Computed values

compound & space group & system & theory & result \\
\hline
Mn$_{2}$RuCo & #47 & constrained to the Mn$_{2}$FeCo lattice & r²SCAN & theoretical band gap 0.0 eV \\
B31 NiSi & - & biaxial ε$_{∥}$ = +1.2%, (001) plane & GGA-PBEsol & longest distance from Ni to its first shell of neighbours 2.682 Å; strain normal to the (001) plane -1.213 % \\